Calculated properties

crystal, method, surface-clearing potential [eV], mean surface stress [N/m], distance to the nearest phase transition [eV], segregation energy ΔE_seg [eV]
Sn-containing Si(001) at −4% strain in equilibrium with a reservoir of F at Δμ = −0.1 eV, VASP (PBE), -0.552, 0.610, 0.45, -0.331